Computed values

Crystal  Symmetry  Method  Electronic density of states near the Fermi level (within about 0.4 eV) [states/eV per atom]
CRu<sub>3</sub>Zr  No. 221  SCAN  0.299